Calculated properties

With PBE0-D3(BJ) on r²SCAN+rVV10 geometries, we obtain for the reaction Si-N + HF → Si-F + H-N of one molecule with one Si-N bond in silicon-rich hydrogenated amorphous silicon nitride (SiN:H) with 13% H (modelled as Si52N56H16) (at one 1.75 Å bond picked for a low transition state, with the attacked Si bonded to 3 N and 1 Si, and the leaving N to 3 Si at angles of 113° and 116° to the bond) (remark: not checked against measurements; the glass is a bond-switching model) an energy of the molecule beside the bond before it reacts (relative to the free gas and the empty glass) of -0.69 eV.

With RPBE ΔSCF on r²SCAN+rVV10 geometries, we obtain for a C atom (bonded to H, 2 C and Te; one of 2 alike) of gaseous diisopropyltellurium (Te(iPr)2) (isolated molecule) (remark: its lab check passed, but lacked some of these elements) a core-level C 1s binding energy (from the vacuum level, calibrated to one measured line) of 290.39 eV and a core-level C 1s binding-energy shift (relative to C bonded to 4 H in gaseous CH4) of -0.45 eV.

With B2GP-PLYP-D3(BJ)//ωB97X-D3(BJ), we obtain for the gas-phase dissociation GeHBr3 → GeBr3 + H (remark: not checked against measurements) a bond dissociation energy at 0 K of 3.08 eV.

With r²SCAN-D4//ωB97X-D3(BJ), we obtain for the product complex of the gas-phase ligand exchange Ir(acac)(CO)2 + SiH2I2 → IrI(CO)2 + SiH2IOC(CH3)(CHC(CH3)(O)) (singlet; acac: acetylacetonate) (remark: not checked against measurements) an enthalpy at 298 K relative to the separated reactants of -74.3 kJ/mol.

With r²SCAN+rVV10, we obtain for Ru(acac)3 adsorbed on bare Ru(0001) (coverage 0.63 per nm², intact) (remark: partly dissociated, with a bond stretched by over 18%) a deformation energy of the surface of 0.49 eV, a deformation energy of the adsorbate of 5.54 eV, an interaction energy of the deformed adsorbate and surface of -10.38 eV and a nonlocal dispersion term of the adsorption energy of -2.06 eV.

With ωB97M-V/SMD//B3LYP-D4, we obtain for the second transition state for Ti–O bond cleavage by aqueous F⁻ in the TiO₂ cluster model TiF₃-OTi(OH)₃ (3 further explicit waters, etchant at 1 mol/L, a path on which the metal first binds the new group; at this point: 3 H transfers) a Ti-O Wiberg bond order (bond to the leaving group) of 0.81, an intrinsic atomic orbital charge on the central Ti of 1.60 e and an intrinsic atomic orbital charge on the leaving O of -0.82 e.

With rev-vdW-DF2//r²SCAN+rVV10, we obtain for the reaction NH2* + triazole → C2H2N3* + NH3 (triazole = 1,2,4-triazole) on non-crystalline Si₃N₄ with 4.3 surface NH₂ and 4.3 surface NH per square nanometer (1.16 nm² cell) (remark: not checked against measurements; its edge-sharing tetrahedra may be unusually reactive; one patch of a glass that a learned potential made; the slab has a lower form) a reaction energy (from the separated reactants to the adsorbed products) of -0.73 eV, a reaction energy (from the separated reactants to the separated products) of -0.30 eV and a desorption energy of the gaseous product of 0.43 eV.

With rev-vdW-DF2, we obtain for an isolated indium atom adsorbed on the graphene basal plane (unreacted with the surface) (remark: the same calculation in r2SCAN+rVV10 missed its lab check) a binding energy against the free atom (positive if bound) of 0.90 eV.

Calculations on the polar Pca2₁ phase of ZrO₂ with 6.25 cat.% Lu and compensating vacancies on 1.56% of O sites ((111) film at 0% biaxial strain, one quasi-random Zr30Lu2O63 cell) with r²SCAN+rVV10 (remark: not checked against measurements) yield a mean static permittivity (at fixed strain) of 24.9, a static permittivity normal to the film (at fixed strain) of 24.6, a mean optical permittivity of 4.98, a static permittivity along the long axis a (at fixed strain) of 21.0, a static permittivity along b (at fixed strain) of 26.1 and a static permittivity along the polar axis c (at fixed strain) of 27.5.

With r²SCAN+rVV10 with HSE06 band edges, we obtain for the point defect Bi_In in cubic InP in F4̄3m (remark: spin-orbit coupling matters here, and is left out; a charge may not be stable) a transition level above valence band (+2/+1) of 0.19 eV and a transition level below conduction band (+2/+1) of 1.22 eV.

Calculations on the point defect N_Se in 2H-MoSe₂ in P6₃/mmc (in the growth that favours it most, with chemical potentials relative to the elements of -1.03 eV for N and -1.02 eV for Se) with r²SCAN+rVV10 with HSE06 band edges (remark: not checked against measurements) yield a formation energy with Fermi level at valence band top (charge 0) of 1.75 eV, a formation energy with Fermi level at valence band top (charge -1) of 2.02 eV and a formation energy with Fermi level in mid gap of 1.32 eV.

With r2SCAN, we obtain for a Ga atom (bonded to 5 O and 1 H; to 4 O without the defect; 1.81 Å from the defect) at interstitial H (charge -1; as H on metal; nearest metals Ga at 1.5 Å, Ga at 1.8 Å, Ga at 3.0 Å, Ga at 3.1 Å and Ga at 3.2 Å) in amorphous gallium zinc oxide with an atomic Ga:Zn ratio of 5:1 (remark: such values missed their lab check; a learned potential made the glass; usually not the lowest form at this charge) a quadrupole coupling C_Q of ⁷¹Ga of -10.7 MHz and a field-gradient asymmetry η of 0.80.

With r²SCAN+rVV10 on rescaled rev-vdW-DF2 geometries, we obtain for one magnesium atom incorporated on the tantalum sublattice of TaSi₂ at 3.3 Å below the silicon-terminated (101̄2) face (remark: the same calculation in rev-vdW-DF2 missed its lab check on pure metals) a substitution energy (Mg taken from solid Mg, Ta returned to solid Ta) of 2.65 eV and a segregation energy (from the like site 4.2 Å deep, negative if this site is favored) of -0.40 eV.

With transition-state theory on r²SCAN+rVV10, we obtain for the reaction MoOCl4 → MoCl4* + O* at a full inhibitor layer of butanethiol (bound by BuSH → C4H9S* + ½ H2; 5.9 per nm²) on clean Mo(110) (1.54 nm² cell, gas at 10 Pa) (remark: not checked against measurements; each molecule is taken to wait as the bound ion; from a constrained structure, not a true saddle; the adsorbed precursor is ionized, so this holds only at about one per cell; the inhibitors move aside, over an unknown barrier; the product can fall back, so it assumes a further step that takes 1 s; the top may be a constrained point on the way into the layer; with estimated vibrations) a log10 of the net rate per site in s⁻¹, ignoring competing reactions (250 °C) of -0.3, a log10 of the net rate per site in s⁻¹, ignoring competing reactions (400 °C) of -0.5 and a log10 of the net rate per site in s⁻¹, ignoring competing reactions (550 °C) of -1.3.

With r²SCAN + Boltzmann transport with electron-phonon scattering, we obtain for CsCl-type ZnSc (remark: this method missed its lab check on Hall coefficients for a constant mean free path; may not be converged) an ordinary weak-field Hall coefficient at 295 K (negative if electron-like) of -0.051 ×10⁻¹⁰ m³/C and a phonon-limited Hall mobility at 295 K of 0.25 cm²/(V s).

Calculations on an O atom (bonded to 1 In, 2 Ga and 1 Zn; 2.99 Å from the defect) at an O vacancy holding one H (charge -1; as H on metal; the missing O was bonded to 3 In; nearest metals In at 1.9 Å, In at 1.9 Å, In at 2.0 Å, Zn at 2.9 Å and Ga at 3.5 Å) in InGaZnO₄ quenched into the amorphous state at 3 K ps⁻¹ with r2SCAN (remark: such values missed their lab check; a learned potential made the glass; metals trap two of the electrons, and in HSE06 such forms are almost never as stable as charge +1; includes a lasting rearrangement of the glass) yield a quadrupole coupling C_Q of ¹⁷O of -2.21 MHz and a field-gradient asymmetry η of 0.41.

Calculations on an O atom (in CHO2; bonded to C, and to Al of the surface) of reacted HCOOH (split into CHO2 (on Al) and H (on O)) on am-Al₂O₃ with a surface OH concentration of 7.2 per nm² (coverage 0.90 per nm²) with r²SCAN+rVV10 (remark: one small patch, and a learned potential made the glass; the surface is metastable, as it has a lower form; other products may be lower) yield a bond length O-C of 1.27 Å, a bond length O-Al (to the surface) of 1.84 Å and a height above the adsorbate-free surface's top heavy atom of 0.0 Å.

With LDA, we obtain for (Y, Cl) co-doped rutile TiO₂ with 1 Y replacing Ti and 1 Cl replacing O in 8 formula units (lowest arrangement found, stress-free, space group Cm, the ideal rutile cell's axes a ≤ b, single domain at 0 K and fixed strain) (remark: the same calculation in r2SCAN+rVV10 missed its lab check; the cell is polar, so this may be a frozen ferroelectric's response; undoped rutile TiO2 comes out much too soft) a mean static permittivity of 58.6, a static permittivity along a of 70.0, a static permittivity along b of 63.4 and a static permittivity along c of 42.4.

With r²SCAN with semicore states, we obtain for a Zn atom (bonded to 5 O at 2.01 to 2.22 Å) in a-In–Ga–Zn–O with cation ratio In:Ga:Zn = 4:2:3 (defect-free, quenched sample 1) (remark: such values missed their lab check; a learned potential made the glass) a quadrupole coupling C_Q of ⁶⁷Zn of -11.2 MHz.

Calculations on the gas-phase reaction Ru(CH2CHCHCH2)(PhEt) → Ru(PhEt) + CH2CHCHCH2 (PhEt: ethylbenzene) with a collision-limit estimate on PBE0-D3(BJ) with Lindemann falloff (remark: not checked against measurements; the products need a change of spin) yield a log10 of an upper bound on the rate constant in s⁻¹ (300 °C, in 100 Pa of N2) of -10.8.

Calculations on Nb on Si's site in a stack of amorphous SiO₂ between Ru(0001) electrodes with 1.1 more O per nm² (2.5 Å from the electrode's outer plane at interface 1, at a site bonded to 4 O, 10.5×10¹³ per cm²) with r2SCAN (remark: one site in one model; only its sign was checked against measurements) yield a shift of the electron barrier (positive if the effective work function rises) of -0.22 eV.

Calculations on the reaction Hacac → C5H7O2* + H* (Hacac = acetylacetone (enol)) on AlN(0001), with NH2 on three in four of the top Al atoms and NH3 on the rest (1.00 nm² cell) with r²SCAN+rVV10 (remark: this method missed its lab check on barriers; from a constrained structure, not a true saddle; the polar slab has an unscreened field) yield an activation barrier (from the adsorbed state) of 0.60 eV and a transition-state energy (relative to the separated reactants) of -0.03 eV.

Calculations on the gas-phase dissociative ionization e⁻ + ZnEt(SMe) → ZnEt + SMe⁺ + 2 e⁻ with PBE0-D3(BJ)//ωB97X-D3(BJ) (remark: not checked against measurements) yield a thermochemical threshold energy at 0 K of 12.36 eV.

Calculations on an ordered monolayer of the phosphonic acid C11H25O3P (R-PO(OH)2 → RPO3H* + ½ H2, R = undecyl) on bare Co(0001) with rev-vdW-DF2 (remark: this kind of calculation missed its lab check) yield a packing density with the lowest energy per molecule (out of 3.17, 3.81 and 4.76) of 4.76 molecules/nm².

With r²SCAN+rVV10, we obtain for a shorted capacitor of wurtzite Al0.67Sc0.33N (0001) between Al(111) electrodes (8 cation planes thick, ordered alloy with zigzag chains of the rarer cation, fcc Al strained to fit the film, abrupt single-domain model, with 1/3 N removed for each outermost cation at its top interface, polarized toward the top interface) (remark: not checked against measurements; an electrode reconstructed) an out-of-plane electric field in the film (negative if it opposes the polarization) of -1.9 MV/cm.

With HSE06, we obtain for the point defect P_Hf in monoclinic HfO₂ in P2₁/c (charge 0, spin 1/2, about C1 symmetry, nucleus: O with 3 Hf at 2.06 to 2.16 Å, 2.76 Å from the atom with the most spin) (remark: this charge is never the stable one) a net p spin on the atom (in its PAW sphere) of 0.019 electrons.

With HSE06 on r²SCAN+rVV10 geometries, we obtain for monoclinic (P21/c) HfO2 with Si on 6.25% of the cation sites (clamped to the polar phase's (001) plane at -1% biaxial strain, in its own lowest orientation, one quasi-random Hf30Si2O64 cell) (remark: not checked against measurements; the monoclinic phase is strongly distorted) a highest filled level relative to the polar Pca21 film's (aligned at the anions) of 0.00 eV and a lowest empty level relative to the polar Pca21 film's (aligned at the anions) of -0.13 eV.

With HSE06-D3(BJ)//r²SCAN+rVV10, we obtain for the etch step (*Ge)GeF3 + HF(g) → *GeH + GeF4(g) (HF breaking the last Ge-Ge back bond; once the site has reacted with 2 HF) on Ge(111), with one H on each top Ge atom (1.25 nm² cell) (remark: not checked against measurements) an adsorption energy before reaction (negative if bound) of -0.35 eV and a reaction energy (from the separated reactants to the separated products, at the best site found) of 0.24 eV.

Calculations on an F atom (in BF2; bonded to B; one of 2 alike) of reacted BF3 (split into BF2 (on Si) and F (on Si)) on bare NiSi (010) substrate (Pnma axes, b < a, c) (coverage 0.89 per nm²) with r²SCAN+rVV10 (remark: the thin slab distorts; the surface is metastable, as it has a lower form; other products may be lower) yield a bond length F-B of 1.32 Å and a height above the adsorbate-free surface's top heavy atom of 2.5 Å.

Calculations on Ir(EtCp) adsorbed on Si-terminated IrSi(011) (axes b < a < c) with RPBE//rev-vdW-DF2 (remark: the same calculation in rev-vdW-DF2 missed its lab check) yield a formation energy (against Ir(s), CH4(g) and H2(g)) of 7.21 eV.

With HSE06 on r²SCAN geometries, we obtain for a Zn atom (bonded to 4 O; to 5 O without the defect; 2.11 Å from the defect) at an O vacancy (charge 0; the missing O was bonded to 2 In and 2 Zn; nearest metals In at 1.7 Å, Zn at 2.1 Å, In at 2.2 Å, Zn at 2.6 Å and Ga at 3.2 Å) in a-In–Ga–Zn–O with cation ratio In:Ga:Zn = 3:1:1 (remark: such values missed their lab check; a learned potential made the glass) a quadrupole coupling C_Q of ⁶⁷Zn of 35.0 MHz.

With r²SCAN+rVV10, we obtain for tricarbonyl(trimethylenemethane)ruthenium adsorbed on a full inhibitor layer of pyridine (bound by pyridine → C5H4N* + ½ H2; 4.5 per nm²) on bare TiN(100) (1.78 nm² cell) (remark: its electronic state is in doubt) a shortest distance from the molecule's C to an inhibitor's H of 2.61 Å, a height of the precursor's Ru above the undisturbed layer's top heavy atom of 3.1 Å and a net Bader charge of the adsorbed molecule of -0.01 e.